Calculated properties

At the PBE level, A15 Mo3Si in Pm-3n shows a modulus of elasticity in shear of 129 GPa and a modulus of elasticity in tension of 330 GPa. As measured, it has a Young's modulus of 295 GPa (A15).
According to PBE, NaErCl4 in P2/c has a modulus of elasticity in shear of 8.4 GPa and a modulus of elasticity in tension of 22 GPa.